Ba4ScCrW2O12 (space group #166), double counting: following, bands: r2scan, kelvin: 600
functional: r2SCAN+DMFT at 600 K, paramagnetic, with an assumed rate for phonons
remark: with mostly assumed scattering
DMFT-calculated dc resistivity in the PM phase at 600 K: 256 μΩ cm
Seebeck coefficient S of the paramagnetic phase at T = 600 K from DMFT: -26 uV/K

TmCr6GaGe5 (space group #6), u: 6.2, j: 0.76, double counting: fixed, bands: r2scan, kelvin: 600
functional: r2SCAN+DMFT at 600 K with U = 6.2 eV, J = 0.76 eV and a fixed double counting, paramagnetic, with an assumed rate for phonons
DMFT-calculated dc resistivity in the PM phase at 600 K: 138 μΩ cm

Mg2MnCu3Sb3 (space group #44), double counting: following, bands: r2scan, kelvin: 600
functional: r2SCAN+DMFT at 600 K, paramagnetic, with an assumed rate for phonons
remark: with mostly assumed scattering
DMFT-calculated dc resistivity in the PM phase at 600 K: 2531 μΩ cm
Seebeck coefficient S of the paramagnetic phase at T = 600 K from DMFT: -13 uV/K

Rh2VO6 (space group #136), double counting: fixed, bands: r2scan, kelvin: 600
functional: r2SCAN+DMFT at 600 K with a fixed double counting, paramagnetic, with an assumed rate for phonons
remark: with mostly assumed scattering
DMFT-calculated dc resistivity in the PM phase at 600 K: 322 μΩ cm
Seebeck coefficient S of the paramagnetic phase at T = 600 K from DMFT: 25 uV/K